{"compound": "surface step CH₃OH* → CH₃* + OH* on Mo (110) precovered by 2.3 (Cp) per nm²", "system": "1.75 nm² surface supercell", "method": "harmonic transition-state theory on RPBE//rev-vdW-DF2", "remark": "any barrier to entering the layer is left out", "log10 of the probability of reaction per impinging gas molecule at 300 °C, provided the layer does not block it": -11.5}
{"compound": "Ru(acac)2(CO)₂* → Ru(acac)(CO)₂* + acac* on Ru(0001)/C₂H₅ (4.4 C₂H₅ per nm²)", "system": "1.59 nm² cell, acac: acetylacetonate", "method": "harmonic transition-state theory on RPBE//rev-vdW-DF2", "remark": "the layer rearranges into a higher form than its reference, and a lower one may exist; the search may have missed a lower arrangement of the layer; a lower path may have been missed; any barrier to entering the layer is left out; may be too fast, as any rise to the separated fragments isn't counted", "log10 of the probability of reaction per impinging gas molecule at 300 °C, provided the layer does not block it": -49.7}